Crystal  System  Functional  Remark  Result
Si(001)/SiO2/HfO2 stack  O vacancy (charge +1; spin moment 1 μB; 2.7 Å into the amorphous HfO2 from the SiO2/HfO2 interface nearest the channel's upper face; nearest its centre are Hf at 2.1 Å, Hf at 2.2 Å and O at 2.2 Å) in a stack  PBEsol on HSE06 geometries  atoms' shifts narrowly missed their lab check; one small model of the interface  initial-state Hf 4f binding-energy shift caused by the defect (one atom 2.1 Å from the defect's centre) 0.26 eV; initial-state Hf 4f binding-energy shift caused by the defect (one atom 2.2 Å from the defect's centre) 0.32 eV; initial-state O 1s binding-energy shift caused by the defect (one atom 2.2 Å from the defect's centre) 0.66 eV; initial-state Hf 4f binding-energy shift caused by the defect (one atom 2.3 Å from the defect's centre) 0.09 eV; initial-state O 1s binding-energy shift caused by the defect (one atom 2.4 Å from the defect's centre) 0.36 eV; initial-state O 1s binding-energy shift caused by the defect (one atom 2.6 Å from the defect's centre) 0.30 eV
amorphous HfO2 on monolayer WSe2  O vacancy (charge 0; 4.2 Å into the amorphous HfO2 from the interface; nearest its centre are Hf at 1.9 Å, Hf at 1.9 Å and Hf at 2.0 Å) in a stack  PBEsol on HSE06+D3(BJ) geometries  atoms' shifts narrowly missed their lab check; one small model of the interface  initial-state Hf 4f binding-energy shift caused by the defect (mean over 2 atoms 1.9 Å from the defect's centre) -0.04 eV; initial-state Hf 4f binding-energy shift caused by the defect (one atom 2.0 Å from the defect's centre) -0.30 eV; initial-state O 1s binding-energy shift caused by the defect (one atom 2.4 Å from the defect's centre) 0.32 eV; initial-state O 1s binding-energy shift caused by the defect (mean over 2 atoms 2.5 Å from the defect's centre) 0.15 eV; initial-state O 1s binding-energy shift caused by the defect (one atom 2.6 Å from the defect's centre) 0.07 eV; initial-state O 1s binding-energy shift caused by the defect (one atom 2.8 Å from the defect's centre) 0.10 eV